According to DFT (r2SCAN), a (010)-oriented Pt₂MoSi₃ surface in Pmc2₁ (outermost layer Pt, subsurface Si) has a WF of 3.73 eV. At the DFT (r2SCAN) level, the (01-12) surface of Sc3S2 in R-3m (ending in Sc over S, Sc and S) shows a WF of 3.01 eV. According to DFT (r2SCAN), a (100)-oriented Au₃PdLa₂Ge₄ surface in P4mm (outermost layer LaAu₂Ge₂, subsurface LaPdAuGe₂) has a WF of 4.15 eV. At the DFT (r2SCAN) level, a (11-20)-oriented In₃PtPd₂Zr₃ surface in P-62m (outermost layer 2 In, subsurface Pd₂Pt) shows a WF of 4.13 eV. At the DFT (r2SCAN) level, a (0001)-oriented La₂CaC surface in P-3m1 (outermost layer La, subsurface C) shows a WF of 3.38 eV. At the DFT (r2SCAN) level, a (011)-oriented ZnAgSr surface in Imm2 (outermost layer SrAg, subsurface Zn) shows a WF of 2.59 eV. At the DFT (r2SCAN) level, a (100)-oriented Zr₄YN₄ surface in I4/m (outermost layer half a layer of Y, subsurface ZrN) shows a WF of 2.67 eV. According to DFT (r2SCAN), a (11-21)-oriented Al₃AgCa₃Ge₂ surface in P-62m (outermost layer AgAl, subsurface Ca) has a WF of 3.64 eV. According to DFT (r2SCAN), the (010) surface of Ti3AlN in Cmcm (ending in half a plane of Al over 2 Ti) has a WF of 4.78 eV. According to DFT (r2SCAN), the (11-20) surface of La3FeSiS7 in P63 (ending in La over La and S) has a WF of 2.27 eV. At the r2SCAN+rVV10 level, a (001)-oriented GeTaS₃ surface in Pnma (outermost layer S (out of TaS₂), subsurface Ge, S, TaS (out of TaS₂) and TaS₂) shows a WF of 4.72 eV. At the DFT (r2SCAN) level, a (0001)-oriented Al₂TaTi₃ surface in P-3m1 (outermost layer Al, subsurface Ti) shows a WF of 3.93 eV. At the DFT (r2SCAN) level, a (001)-oriented Zn₂Lu surface in Imma (outermost layer 2 Zn, subsurface Lu) shows a WF of 4.25 eV. According to DFT (r2SCAN), a (001)-oriented MoRh₂O₆ surface in P4₂/mnm (outermost layer half a layer of MoO₂, subsurface 2 O) has a WF of 6.03 eV. At the DFT (r2SCAN) level, a (001)-oriented Ga₄Co₃Fe surface in P4/mmm (outermost layer Fe, subsurface Ga) shows a WF of 4.32 eV. At the DFT (r2SCAN) level, a (21-34)-oriented BiGd₆O₁₂ surface in R-3 (outermost layer GdO₃, subsurface Gd₄BiO₆) shows a WF of 5.13 eV. According to r2SCAN+rVV10, a (0001)-oriented CdI2-type ZrTe₂ surface (outermost layer Te, subsurface Zr) has a WF of 5.05 eV. According to DFT (r2SCAN), a (001)-oriented IrCaGe₃ surface in I4mm (outermost layer half a layer of Ge, subsurface 2 Ge) has a WF of 4.74 eV. According to DFT (r2SCAN), a (10-11)-oriented MAX-phase GaCr₂N surface (outermost layer Ga, subsurface Cr) has a WF of 4.35 eV. According to DFT (r2SCAN), the (103) surface of TiV2C2 in Immm (ending in V over TiC2) has a WF of 4.16 eV. According to DFT (r2SCAN), a (110)-oriented L21 SnZrNi₂ surface (outermost layer SnZrNi2, subsurface SnZrNi2) has a WF of 4.04 eV. According to DFT (r2SCAN), the (0001) surface of ScCrC2 in P63/mmc (ending in half a plane of Sc over C) has a WF of 3.37 eV. At the DFT (r2SCAN) level, a (010)-oriented V₃La₅O₇Se₆ surface in Pmmn (outermost layer LaO (out of LaOSe), subsurface O) shows a WF of 3.94 eV. At the DFT (r2SCAN) level, a (01-12)-oriented Mg₁₇Y₂ surface in R-3m (outermost layer 2 Mg (out of 3 Mg), subsurface 3 Mg and 3 Mg) shows a WF of 3.50 eV. At the DFT (r2SCAN) level, a (010)-oriented Ti₂Sr₂O₅ surface in Imma (outermost layer O, subsurface Sr) shows a WF of 1.00 eV. At the r2SCAN+rVV10 level, a (0001)-oriented Sb₈Te₉ surface in R-3m (outermost layer Te, subsurface Sb, Te, Sb, Te, Te, Sb, Te, Sb, Te and Sb) shows a WF of 4.45 eV. According to DFT (r2SCAN), a (0001)-oriented MnZr₆Ge₂ surface in P-62m (outermost layer Zr₃Mn, subsurface Zr₃Ge₂) has a WF of 3.48 eV. According to DFT (r2SCAN), a (111)-oriented AlIrTiMg surface in F-43m (outermost layer half a layer of Mg, subsurface Ti) has a WF of 3.56 eV. At the DFT (r2SCAN) level, a (110)-oriented Ga₂Sc surface in Cmmm (outermost layer Ga, subsurface Ga and Sc) shows a WF of 4.46 eV. According to DFT (r2SCAN), a (10-12)-oriented Ni₃Sc₂Si surface in P6₃/mmc (outermost layer Sc, subsurface 2 Ni, Sc and Ni) has a WF of 3.15 eV. According to DFT (r2SCAN), a (100)-oriented YB₄ surface in P4/mbm (outermost layer YB, subsurface B) has a WF of 3.70 eV. Measurements on YB4 (phase not stated) find a work function of 3.45 eV (1890 K, effective work function, approximate, thermionic emission). According to DFT (r2SCAN), a (10-11)-oriented GaCo₄Mn₂Si surface in R-3m (outermost layer Co, subsurface Ga) has a WF of 4.52 eV.